First-principles data

Compound & Space group & Functional & Mean electron mass [electron masses] \\
\hline
Ca₂Te₃O₈ & No. 15 & DFT (r2SCAN) & 1.10 \\
Cs3NaOs2O9 & P63/mmc & DFT (r2SCAN) & 17.00 \\
SOF₂ & No. 14 & r2SCAN+rVV10 & 7.00 \\
Na₂Se₂ & No. 189 & r2SCAN+rVV10 & 0.26 \\
KSrScCl6 & P-31c & r2SCAN+rVV10 & 34.00 \\
CdI2-type VCl2 & P-3m1 & r2SCAN+U+rVV10 & 6.20 \\
TmPtSb & F-43m & DFT (r2SCAN) & 0.06 \\
LiMg₂ReH₆ & No. 166 & DFT (r2SCAN) & 2.20 \\
AgBiS₂ & No. 141 & DFT (r2SCAN) & 0.16 \\
Na₂Fe₃Cl₈ & No. 148 & r2SCAN+U & 6.80 \\
K₂LiMnCl₅ & No. 36 & r2SCAN+U+rVV10 & 40.00 \\
K₃Na₃FeCl₈ & No. 12 & r2SCAN+U+rVV10 & 27.00 \\
ZnMnGa4S8 & P-4 & DFT (r2SCAN) & 0.70 \\
RbHg₂InF₈ & No. 2 & DFT (r2SCAN) & 0.62 \\
C28H46Li2N4 & P-1 & r2SCAN+rVV10 & 35.00 \\
Fr2ThBr6 & Fm-3m & r2SCAN+rVV10 & 41.00 \\
YCuOS & No. 59 & DFT (r2SCAN) & 0.32 \\
Tl2U3TiO12 & R-3m & DFT (r2SCAN) & 11.00 \\
LiGdSe₂ & No. 141 & DFT (r2SCAN) & 0.75 \\
NaInSnF₆ & No. 102 & DFT (r2SCAN) & 1.50 \\
BaCu2S2 & Pnma & DFT (r2SCAN) & 0.74 \\
Ba2(OH)2BrCl & P3m1 & DFT (r2SCAN) & 0.43 \\
TlRu₂(P₂O₇)₂ & No. 2 & DFT (r2SCAN) & 13.00 \\
CaZnH₄ & No. 63 & DFT (r2SCAN) & 0.58 \\